DFT results

When orthorhombic antipolar ZrO₂ (space group No. 61, Pbca) containing scandium on 12.5% of its cation sites and charge-balancing oxygen vacancies on 3.12% of its O sites (coherent with the (111) plane of the polar phase at +2% biaxial strain, in its own most stable orientation, one SQS supercell (Zr₂₈Sc₄O₆₂)) is calculated with r2SCAN+rVV10, the effective coordination number of Sc is 6.2, the mean bond length of Sc is 2.148 Å, the effective coordination number of Zr is 6.6, the mean bond length of Zr is 2.151 Å, the effective coordination number of O is 3.4 and the mean bond length of O is 2.152 Å.